First-principles data

Q: What does HSE06 give for tetragonal VNi (P4/mmm)?
A: The minimum optical phonon frequency ω_min at the Γ point (imaginary modes negative) is 196.6 1/cm.

Task: estimate the r²SCAN result for cubic La₂FeAlSe₆ (Fm3̄m).
Answer: cell volume per atom 23.8 Å³ per atom

Task: estimate the HSE06 result for rhombohedral HfSn₃S₇Se (R3m) (-1.6% biaxial strain parallel to (0001)).
Answer: strain component in the direction normal to (0001) 0.716 %

Q: What does optB88-vdW give for Cs3RhO4 (I4/mmm) (remark: doubtful: it includes the strain energy of another functional's geometry)?
A: The E_f is -1.36 eV/atom.

Q: What does r2SCAN+D3(BJ) give for trigonal VPt₄S₃Se₇ (P3m1)?
A: The E_f is -0.52 eV/atom.

Task: estimate the PET-OMAD-S (machine-learned potential) result for rhombohedral TaNb₂WC₄ (R3m) (constrained to the ZrNb₂WC₄ lattice).
Answer: bulk elastic modulus 268 GPa

Task: estimate the PBEsol+U result for hexagonal Hf₂AlO (P6₃/mmc).
Answer: density of states N(E) averaged over approximately EF ± 0.2 eV 0.550 states/eV per atom

Q: What does PBEsol give for cubic SrPbZrVO₆ (F4̄3m) (constrained to the SrCaZrVO₆ lattice)?
A: The density of states N(E) averaged over approximately EF ± 0.2 eV is 0.324 states/eV per atom, the spin polarization near EF is 83.34 % and the maximum local spin moment is 0.689 μB.

Q: What does PBEsol give for trigonal PbMg₂Se₂Te (P3m1)?
A: The E_f is -0.87 eV/atom.

Q: What does evGW0@r2SCAN give for orthorhombic TlVF₈ (Amm2) (constrained to the TlNbF₈ lattice)?
A: The calculated smallest direct gap is 5.598 eV and the median energy of optical transitions is 9.986 eV.

Q: What does HSE06 give for Ga4Al3As7 (R3)?
A: The E_f is -0.54 eV/atom.

Task: estimate the PBEsol result for orthorhombic Cd₃STe₂ (Imm2).
Answer: cell volume per atom 30.8 Å³ per atom

Q: What does PBEsol give for ordered inverse spinel zinc orthotitanate (-0.75% biaxial strain parallel to (001))?
A: The E(ε) − E(0) is 0.780 meV atom⁻¹ and the direction-averaged in-plane stress σip (positive for tension) is -1.426 GPa.

Q: What does r²SCAN give for tetragonal Ru₂TiNiAl₄ (P4mm)?
A: The density of states N(E) averaged over approximately EF ± 0.2 eV is 0.552 states/eV per atom.

Q: What does SOGGA give for tetragonal spinel ZnV₂O₄?
A: The magnetic moment per atom is 0.00 Bohr magnetons per atom.

Q: What does r²SCAN give for Sr2CuWO6 (I4/m) (+1.5% biaxial strain in the (100) plane)?
A: The density of states N(E) averaged over approximately EF ± 0.2 eV is 0.292 states/eV per atom, the E(ε) − E(0) is 3.808 meV atom⁻¹ and the direction-averaged in-plane stress σip (positive for tension) is 3.454 GPa.